monoclinic MgZn3O4 (space group Pm), neutral vacant Zn site (Va(Zn)) (site 2 of 3), 32-atom cell, from the pure elements by DFT-PBE (remark: doubtful: it includes the strain energy of another functional's geometry) → defect formation energy 6.19 eV
In2GaSb3 (space group P3m1), neutral In vacancy (site 1 of 2), 24-atom cell, from the pure elements by DFT (r2SCAN) → defect formation energy 2.70 eV
monoclinic InAl2Sb3 (space group Cm), neutral vacant In site (Va(In)), 30-atom cell, from the pure elements by DFT (r2SCAN) → defect formation energy 3.01 eV
monoclinic Ga5AlAs6 (space group Pm), neutral vacant Ga site (Va(Ga)) (site 1 of 5), 24-atom cell, from the pure elements by PBEsol+D3(BJ) (remark: doubtful: it includes the strain energy of another functional's geometry) → defect formation energy 3.40 eV
triclinic Sn4S5Se3 (space group P1), neutral Se-on-S antisite (Se(S)) (site 1 of 5), 24-atom cell, from the pure elements by PET-OMat-S (machine-learned potential) (remark: doubtful: it includes the strain energy of another functional's geometry) → defect formation energy 0.19 eV
rock-salt TiC (space group Fm-3m), neutral vacant C site (Va(C)), 32-atom cell, Ti-rich by r²SCAN+rVV10 (remark: doubtful: it includes the strain energy of another functional's geometry) → defect formation energy -0.92 eV
InGaAl2P4 (space group Pm), neutral P-on-Ga antisite, 32-atom cell, from the pure elements by MACE-MPA-0 (machine-learned potential) → defect formation energy 2.15 eV
TaNbS2Se2, neutral Se-on-S antisite (Se(S)) in a sheet, 36-atom cell, from the pure elements by PET-MAD-S 1.6 (machine-learned potential) → defect formation energy 0.40 eV
trigonal InAlAsSb (space group P3m1), neutral vacant Sb site (Va(Sb)), 36-atom cell, from the pure elements by SCAN (remark: doubtful: it includes the strain energy of another functional's geometry) → defect formation energy 3.39 eV
C15 HfZn2, neutral vacant Zn site (Va(Zn)), 24-atom cell, Zn-rich by DFT-PBEsol → defect formation energy 1.84 eV
trigonal InGa3Al2N6 (space group P3m1), neutral Li at an interstitial site (Li(i)), 36-atom cell, from the pure elements by DFT-PBEsol → defect formation energy 1.46 eV
triclinic W5Ge4Si6 (space group P1), neutral vacant Ge site (Va(Ge)) (site 2 of 4), 30-atom cell, from the pure elements by DFT-PBE (remark: doubtful: it includes the strain energy of another functional's geometry) → defect formation energy 1.30 eV
zinc-blende CdO, neutral vacant Cd site (Va(Cd)), 32-atom cell, O-rich by MACE-MPA-0 (machine-learned potential) → defect formation energy 1.98 eV
CeCo2Si2 (space group I4/mmm), neutral Co-on-Ce antisite, 25-atom simulation cell, with respect to the elemental phases by MACE-MPA-0 (machine-learned potential) → defect formation energy 3.84 eV
CaF2-type NiSi2, neutral vacant Ni site (Va(Ni)), 24-atom cell, Si-rich by PET-OMAD-S (machine-learned potential) (remark: doubtful) → defect formation energy 0.96 eV
LiPd2Sn (space group Fm-3m), neutral Sn-on-Li antisite, 32-atom cell, from the pure elements by DFT (LDA) (remark: doubtful: it includes the strain energy of another functional's geometry) → defect formation energy 0.98 eV
trigonal Hf2SSe2Te (space group P3m1), neutral S-on-Hf antisite (S(Hf)) (next to 3 Se and 3 Te), 24-atom cell, from the pure elements by MACE-MPA-0 (machine-learned potential) (remark: doubtful: it includes the strain energy of another functional's geometry) → defect formation energy 3.72 eV
LiNbO2 (space group P63/mmc), neutral Nb vacancy, 32-atom cell, from the pure elements by SevenNet-l3i5 (machine-learned potential) → defect formation energy 3.49 eV
orthorhombic WMoSe4 (space group Pmmn), neutral Se-on-Mo antisite (Se(Mo)), 24-atom cell, from the pure elements by r²SCAN+D3(BJ) → defect formation energy 5.57 eV
tetragonal CuInSn2P4 (space group I-4), neutral vacant In site (Va(In)), 32-atom cell, from the pure elements by PW91 (remark: doubtful: it includes the strain energy of another functional's geometry) → defect formation energy 2.60 eV
MgCdPI (space group P3m1), neutral P vacancy, under -1% of biaxial strain in the (0001) plane (on the ordered crystal's own axes), 36-atom cell, from the pure elements by PET-OMat-S (machine-learned potential) → defect formation energy 1.29 eV
monoclinic TiPt3SSe7 (space group Pm), neutral vacant Pt site (Va(Pt)) (next to 2 S and 4 Se), 24-atom cell, from the pure elements by SevenNet-l3i5 (machine-learned potential) (remark: doubtful: it includes the strain energy of another functional's geometry) → defect formation energy 1.99 eV
tetragonal ZrSi5N8 (space group I-4), neutral vacant Si site (Va(Si)) (site 1 of 2), 28-atom cell, from the pure elements by DFT-PBEsol → defect formation energy 7.48 eV
SiGe7 (space group R3m), neutral Ge vacancy (site 1 of 3), under +1.6% of biaxial strain in the (111) plane, 32-atom cell, Si-rich by DFT-PBEsol → defect formation energy 2.80 eV